Computed values

ZnAg2SiTeSe3 (space group No. 8) was studied in r2SCAN, where its shear modulus equals 17 GPa and its Young's modulus equals 46 GPa.

Within r2SCAN, Cs2ZrB2O6 (space group No. 166) is found to have a shear modulus of 34 GPa and a Young's modulus of 81 GPa.